{"formula": "AuPd₃", "sg": "I4/mmm", "case": "-2.25% biaxial strain in the (100) plane, other dimensions held", "xc": "r2SCAN meta-GGA", "remark": "without LO-TO splitting", "top zone-centre optical mode [cm-1]": 226}